Simulation summary

When an adlayer of CN on Ir(100) (1.19 nm² cell) is calculated with optB88-vdW//rev-vdW-DF2, the E_f/adsorbate (mean) at 0.8 per nm², gas references CH4, NH3 and H2 is 1.59 eV, the E_f/adsorbate (mean) at 3.4 per nm², gas references CH4, NH3 and H2 is 1.63 eV, the E_f/adsorbate (mean) at 5.0 per nm², gas references CH4, NH3 and H2 is 1.78 eV, the E_f/adsorbate (mean) at 6.7 per nm², gas references CH4, NH3 and H2 is 1.95 eV, the E_f/adsorbate (mean) at 7.6 per nm², gas references CH4, NH3 and H2 is 2.09 eV and the E_f/adsorbate (mean) at 8.4 per nm², gas references CH4, NH3 and H2 is 2.21 eV.

We ran rev-vdW-DF2 on SiH(ads) on Ti5Si3(0001), mixed Si–Ti termination (1.44 nm² cell) (remark: not checked against measurements) and found that its average formation energy per adsorbate at a coverage of 2.8 nm⁻², relative to gas-phase SiH4 and H2 is -0.79 eV, its average formation energy per adsorbate at a coverage of 6.9 nm⁻², relative to gas-phase SiH4 and H2 is -0.78 eV, its average formation energy per adsorbate at a coverage of 8.3 nm⁻², relative to gas-phase SiH4 and H2 is -0.66 eV, its average formation energy per adsorbate at a coverage of 11.1 nm⁻², relative to gas-phase SiH4 and H2 is -0.51 eV, its average formation energy per adsorbate at a coverage of 12.5 nm⁻², relative to gas-phase SiH4 and H2 is -0.46 eV and its average formation energy per adsorbate at a coverage of 14.6 nm⁻², relative to gas-phase SiH4 and H2 is -0.40 eV.

When an adlayer of Cp on Al/Cu-terminated θ-CuAl2(101) (1.88 nm² cell) is calculated with optB88-vdW//rev-vdW-DF2 (remark: not checked against measurements), the average formation energy per adsorbate at a coverage of 4.8 nm⁻², relative to gas-phase CH4 and H2 is 5.66 eV and the average formation energy per adsorbate at a coverage of 5.3 nm⁻², relative to gas-phase CH4 and H2 is 5.86 eV.

We ran optB88-vdW//rev-vdW-DF2 on an adlayer of hfac on Al/Cu-terminated η2-CuAl(001) (axes b < c < a) (1.48 nm² cell, hfac: hexafluoroacetylacetonate) (remark: not checked against measurements; at best metastable in rev-vdW-DF2) and found that its E_form per adsorbate (average), coverage 0.7 nm⁻², gas-phase references H2O, CH4, HF and H2 is 6.11 eV and its E_form per adsorbate (average), coverage 2.0 nm⁻², gas-phase references H2O, CH4, HF and H2 is 6.38 eV.

We ran rev-vdW-DF2 on an adsorbed layer of CH2CHCH2 on Al-terminated NiAl(100) (1.0 nm² cell) (remark: not checked against measurements) and found that its average formation energy per adsorbate at a coverage of 1.0 nm⁻², relative to gas-phase CH4 and H2 is 1.32 eV, its average formation energy per adsorbate at a coverage of 2.0 nm⁻², relative to gas-phase CH4 and H2 is 1.38 eV, its average formation energy per adsorbate at a coverage of 3.0 nm⁻², relative to gas-phase CH4 and H2 is 1.46 eV, its average formation energy per adsorbate at a coverage of 4.0 nm⁻², relative to gas-phase CH4 and H2 is 1.54 eV, its average formation energy per adsorbate at a coverage of 5.0 nm⁻², relative to gas-phase CH4 and H2 is 1.92 eV and its average formation energy per adsorbate at a coverage of 6.0 nm⁻², relative to gas-phase CH4 and H2 is 2.28 eV.

When an adlayer of NH on Rh(100) (1.16 nm² cell) is calculated with r2SCAN+rVV10//rev-vdW-DF2 (remark: the surface itself rearranges; lies above a mixture of thinner and denser layers in rev-vdW-DF2), the average formation energy per adsorbate at a coverage of 10.3 nm⁻², relative to gas-phase NH3 and H2 is 0.23 eV.